Computed values

## dissociative attachment (e + RhO → Rh + O⁻, gas phase)
B2GP-PLYP-D3(BJ)//ωB97X-D3(BJ) results
remark: not checked against measurements; a ground state's spin is unsure; an atom's spin-orbit lowering may be too small
thermodynamic energy threshold E_thr at 0 K: 2.89 eV